Simulation summary

When NdScO3 in P63cm is calculated with r2SCAN, the B_0 is 153 GPa.

When Na₄ZnO₃ in Cc is calculated with r²SCAN+U, the shear modulus of elasticity is 21 GPa and the elastic modulus (E) is 55 GPa.

We ran r²SCAN+rVV10 on MgSb₄Te₇ in P3̄m1 and found that its shear modulus of elasticity is 20 GPa and its elastic modulus (E) is 50 GPa.

When SrCuSeF in P4/nmm is calculated with r2SCAN, the magnetic moment is 0.0 Bohr magnetons per atom.

We ran r²SCAN+rVV10 on KCd2Bi2 in P4/nmm and found that its B_0 is 37 GPa.

We ran r²SCAN+U on CdNi₂F₆ in P3̄1m and found that its mean free path at which the normalized cumulative κ_ph reaches 0.5 at room temperature in r²SCAN+U BTE calculations is 31.6 nm and its four-phonon contribution to the total scattering rate of heat-carrying phonons at room temperature (BTE, r2SCAN+U) is 8.1 %.

When Mg6AlO8 in Fm-3m is calculated with r²SCAN+rVV10, the cell volume per atom is 10 Å³ per atom.

We ran HSE06 on Sr₃Sc₂Ge₃O₁₂ in Ia3̄d and found that its theoretical bandgap energy is 5.3 eV.

We ran r²SCAN+rVV10, from the Fermi surface on maslovite (BiPtTe) and found that its mean plasma frequency is 3.91 eV.

When K₃BaNb₄O₁₂ in Im3̄m is calculated with r2SCAN, the formation enthalpy is -2.9 eV atom⁻¹.

We ran r²SCANh, of the electrons alone, at long wavelengths on chalcopyrite silver aluminum ditelluride and found that its birefringence magnitude is 0.032 and its refractive index n is 2.664.

When tetragonal lanthanum oxide fluoride in P4/nmm is calculated with r2SCAN, the magnetic moment is 0.0 Bohr magnetons per atom.

We ran Boltzmann equation in PET-OMat, on a structure that the potential relaxed and DFT didn't on Ni(BF4)F in C2/c (temperature: 300) and found that its average phonon broadening relative to mode frequency at room temperature from the BTE with a machine-learning force field is 16.47 %.

We ran HSE06 on HgZn3Te4 in I-42m and found that its theoretical bandgap energy is 1.6 eV.

When NaNdFeWO₆ in P2₁ is calculated with r²SCAN+U (remark: 4f moments left out), the magnetic moment is 0.0 Bohr magnetons per atom.

We ran r2SCAN on Al2S3 in R-3c and found that its magnetic moment is 0.0 Bohr magnetons per atom.